Computed values

Formula, Space group, Case, Functional, Remark, Result
In, P6_3/mmc, started as P63/mmc, sX-LDA, doubtful: it includes the strain energy of another functional's geometry, energy relative to the I4/mmm structure 1.30 meV/atom
MnBeZn2O4, I-42m, -, HSE, -, lattice constant a 4.483 Å; lattice constant c 8.489 Å; density 5.035 g/cm³; mean distance to the nearest neighbour 1.792 Å; shortest distance from Zn to its first shell of neighbours 1.974 Å; longest distance from Zn to its first shell of neighbours 1.974 Å